compound	space group	system	functional	remark	result
Co3Si	Cmcm	(100) surface, 9.3 Å film	BLYP	-	E_vac − EF 4.1 eV
Ir₂CoNi	I-4m2, no. 119	(100) slab, 7.2 Å film	PBEsol	-	avg. NN distance rNN 2.499 Å; height difference between the highest and lowest nuclei in the film 5.354 Å; shortest interatomic contact 2.480 Å
In₂AlAs₃	C222₁, no. 20	(110) slab, 16.9 Å film	WC	-	conduction band minimum below the vacuum level 3.7 eV
Zr3TaS8	R-3m	-	HSE06+D3(BJ)	doubtful: it includes the strain energy of another functional's geometry	formation energy -1.7 eV per atom
ZnInAsSe	R3m, no. 160	-	PBEsol	-	calculated HOMO-LUMO gap 0.069 eV
Zr₆AlO	R-3, no. 148	-	SevenNet-0 (machine-learned potential)	-	cell volume per atom 20 Å3/atom
Hf₃Zr₃NiBi₂	P31m, no. 157	neutral zirconium monovacancy (V_Zr), 27-atom cell, from the pure elements	PBEsol	-	E_form 2.5 eV
Ti₃AuAl₂	Cmmm, no. 65	(100) slab, 7.8 Å film	EAM (force field)	-	surface energy per unit area 1.1 J/m²
ZrTa2Al4	I4/mmm	-	vdW-DF-cx	doubtful: it includes the strain energy of another functional's geometry	formation energy -0.3 eV per atom
Sr₂Au₃Ag	Cm, no. 8	neutral strontium monovacancy (V_Sr) (site 2 of 2), 24-atom cell, from the pure elements	r²SCAN+SOC	doubtful: it includes the strain energy of another functional's geometry	E_form 3.1 eV
La2FeSnO6	R-3	-	r²SCAN	not the ground state	a-axis length 5.810 Å; unit-cell edge length c 13.41 Å
δ-Pd₂Al₃	P-3m1, no. 164	lithium atom occupying an aluminum lattice site (Li_Al) (11-fold site), 1 in 18	r²SCAN+rVV10	-	N(E) within ~0.4 eV of EF 0.260 states/eV per atom
Cr₂RhN	R3m, no. 160	(11-20) slab, 6.7 Å film	r²SCAN	-	avg. NN distance rNN 2.103 Å; height difference between the highest and lowest nuclei in the film 5.950 Å; shortest interatomic contact 1.927 Å
SnGe₆STe₆	Cm, no. 8	-	DSH	-	calculated widest gap in the density of states around EF 0.561 eV; calculated HOMO-LUMO gap 0.561 eV
YScCu₂Ga₂	P-3m1, no. 164	tantalum atom occupying a scandium lattice site (Ta_Sc), 1 in 6	r²SCAN+SOC	-	N(E) within ~0.4 eV of EF 0.504 states/eV per atom
TiCuAl2	R-3m	(11-20) surface, 4.2 Å film	HSE06	-	E_vac − EF 4.0 eV
In₂AlAsSb₂	P3m1, no. 156	silicon atom occupying an aluminum lattice site (Si_Al) (next to 4 Sb), 12.5% Si	PBEsol	-	a-axis length 4.428 Å; unit-cell edge length c 21.62 Å; ⟨d⟩ from the doped site to its 4 NNs 2.650 Å; volumetric strain based on volume per atom 0.178 %
Ru₂PtAg	Cm, no. 8	neutral ruthenium-on-platinum antisite defect (Ru_Pt), 36-atom cell	PBEsol	-	N(E) within ~0.4 eV of EF 0.884 states/eV per atom
Ta₅WTiC₇	R3m, no. 160	-	r²SCAN	-	formation energy -0.7 eV per atom
VSn₄Se₁₀	C2/m, no. 12	two-dimensional (2D) nanosheet, 2 layers	PBEsol+DMFT	doubtful: the cells may differ in a second way, such as a distortion that only some of them made, so their differences needn't come from the stated change	largest long-lived d-shell local moment in the paramagnetic state 0.925 μB; effective mass enhancement 1.621
LuPd₂Si	Pnma, no. 62	(100) slab, 3.6 Å film	PBEsol	-	E_vac − EF 4.2 eV
SrMgBi₂	I4/mmm, no. 139	-	HSE06	-	cell volume per atom 32 Å3/atom
RhNbO4	P2/c	(001) surface, 12.8 Å film	HISS	doubtful: it includes the strain energy of another functional's geometry	surface energy per unit area 1.7 J/m²
ScZr₂Au₆	C2/m, no. 12	neutral zirconium-on-gold antisite defect (Zr_Au) (next to 5 Au, 1 Sc and 4 Zr), 27-atom cell	BEEF-vdW	-	N(E) within ~0.4 eV of EF 0.599 states/eV per atom